VRuPdSi3 (Pmm2)
functional: HSE03
calculated VBM–CBM gap: 0.00 eV

MnPtPd2 (P4/mmm)
functional: r2SCAN
K0: 181 GPa